Calculated properties

r2SCAN gives an Ag_Zr center in ZrN (space group Fm3̄m) (rich limits from the elemental reference phases or the onset of spontaneous vacancy formation, neglecting secondary compound phases) (remark: not checked against measurements) a heat of solution of bulk silver at the Zr-rich limit of 4.42 eV and a heat of solution of bulk silver at the N-rich limit of 2.20 eV. PBEsol on r2SCAN geometries gives an In_Sc center in Al₃Sc (space group Pm3̄m) (remark: not checked against measurements) a solution energy of In relative to bulk In and bulk Sc of 3.46 eV. r2SCAN gives interstitial Al in amorphous HfSiO₄ (q = +3 e, Fermi level in mid-gap, arithmetic mean over the global-minimum sites of the cells) (remark: not checked against measurements; a learned potential made the glass) an E_sol vs. bulk Al of -2.47 eV and a solution energy (atomic Al reference) of -6.06 eV. optB86b-vdW on r2SCAN geometries gives Fe on Si's site in TiSi2 (space group Fddd) (rich limits set by the pure elements or spontaneous vacancies, ignoring other compounds) (remark: not checked against measurements) a heat of solution of bulk iron at the Ti-rich limit of 0.65 eV and a heat of solution of bulk iron at the Si-rich limit of 1.48 eV.